{"compound": "ordered AlP0.5As0.5", "space_group": "Cm", "method": "GGA-PBEsol", "mean distance from the Al site to its 4 nearest neighbours [Å]": 2.414}
{"compound": "Na2H6SnO6", "system": "two-dimensional structure", "method": "PBE+D3(BJ)", "electron affinity [eV]": 1.99}
{"compound": "Ge3C2", "space_group": "Cm", "system": "biaxial ε∥ = +0.75%, (001) plane", "method": "GGA-PBE", "calculated band gap [eV]": 0.00}
{"compound": "bcc Ta", "method": "LDA+SOC", "density of states within about 0.2 eV of the Fermi level [states/eV per atom]": 1.431, "mean Fermi velocity [10⁵ m/s]": 5.719}
{"compound": "ordered Al0.75Ga0.25P", "space_group": "P-43m", "system": "(111)-plane biaxial strain: +1.6%, cell clamped out of plane", "method": "PET-OMat-S (machine-learned potential)", "energy relative to the unstrained cell [meV/atom]": 6.541, "mean in-plane stress, positive in tension [GPa]": 3.018}
{"compound": "ordered Hf0.25Ti0.75O2", "space_group": "C222", "method": "GFN1-xTB (tight binding)", "remark": "doubtful", "hole mass (harmonic mean over directions) [m_e]": 3.730}
{"compound": "ordered NbMoSe2.5Te1.5", "space_group": "Pm", "system": "under uniaxial strain of -1.6% in the [001] direction", "method": "r²SCAN+rVV10", "density of states within about 0.4 eV of the Fermi level [states/eV per atom]": 0.373, "energy relative to the unstrained cell [meV/atom]": 1.089, "uniaxial stress, positive in tension [GPa]": -0.800}
{"compound": "ordered W0.25Mo0.75Te2", "space_group": "Pmm2", "system": "biaxial ε∥ = +1%, (010) plane", "method": "r²SCAN+rVV10", "calculated smallest direct gap [eV]": 0.970}